DFT results

* monoclinic zirconium vanadium selenide (ZrVSe₄) in C2/m, no. 12: r2SCAN+rVV10 atomic volume 23.1 Å^3/atom
* orthorhombic Li₂(N₂H₄)(BH₄)₂ in P2₁2₁2₁, no. 19: r2SCAN + SOC spin splitting ΔE_VB 0.00 meV, spin splitting Δ_CB 0.00 meV
* orthorhombic zinc nickel hafnium oxide (ZnNiHfO₄) in Imma, no. 74: r2SCAN+U atomic volume 11.5 Å^3/atom
* tetragonal zirconium manganese germanide (ZrMnGe₂) in P4/nmm, no. 129: r2SCAN meta-GGA reflectance at a wavelength of 450 nm 50 %, reflectance at a wavelength of 550 nm 51 %, reflectance at a wavelength of 633 nm 56 %, reflectance at a wavelength of 650 nm 55 %
* V2Rh3Si in Cmmm: r2SCAN meta-GGA electric field gradient V_zz at Si 1.31 ×10²¹ V/m², EFG asymmetry (Si) 0.22
* monoclinic barium palladium zirconium sulfide (BaPdZrS₃) in P2₁/m, no. 11: r2SCAN meta-GGA centre of gravity of the occupied S 3p states with respect to the Fermi energy -3.71 eV
* hexagonal NbVCAs in P6₃mc, no. 186: r2SCAN meta-GGA real relative permittivity (n² − k²) at 633 nm -0.48, imaginary part of the dielectric function at 633 nm 22
* orthorhombic intermetallic CaCuAg₂Al₂ in Cmmm, no. 65: r2SCAN meta-GGA rigidity modulus 45.7 GPa, Young's modulus E 116 GPa, Poisson's ratio σ 0.27, ρ 5.61 g/cm³, incompressibility K 82.8 GPa, universal elastic anisotropy index 0.16
* hexagonal intermetallic NiCu₃ in P6̄m2, no. 187: r2SCAN meta-GGA perceptual lightness L* 85, color coordinate a* 0.00, b* coordinate in CIELAB colour space 5, CIELAB chroma C* 5
* monoclinic potassium thallium rhodium oxide (K₃Tl₂RhO₆) in C2/m, no. 12: r2SCAN meta-GGA energy above the ground-state hull 0.0 meV per atom, cohesive energy 3.66 eV atom⁻¹, ρ 6.80 g/cm³, formation enthalpy with spin-orbit coupling -1.210 eV atom⁻¹
* monoclinic thallium copper zinc bromide (TlCuZn₂Br₆) in C2/c, no. 15: r2SCAN+rVV10 6s orbital population per Tl atom (occupied states) 2.0, centre of gravity of the occupied Tl 6s states with respect to the top of the valence band -4.46 eV, 6p orbital population per Tl atom (occupied states) 0.8, 3d orbital population per Cu atom (occupied states) 9.9, centre of gravity of the occupied Cu 3d states with respect to the top of the valence band -0.69 eV, 3d orbital population per Zn atom (occupied states) 10
* tetragonal hafnium vanadium copper germanide (HfVCu₂Ge₄) in P4mm, no. 99: r2SCAN meta-GGA 5d orbital population per Hf atom (occupied states) 3.3, centre of gravity of the occupied Hf 5d states with respect to the Fermi energy -2.80 eV, 3d orbital population per V atom (occupied states) 4.1, centre of gravity of the occupied V 3d states with respect to the Fermi energy -1.82 eV, 3d orbital population per Cu atom (occupied states) 9.7, centre of gravity of the occupied Cu 3d states with respect to the Fermi energy -3.62 eV